Simulation summary

Crystal  Space group  Method  Volume [Å³ per atom]
calcium metavanadate  C2/m  PBEsol  15
Au2CdPbS2Se2  Fmm2  AM05  27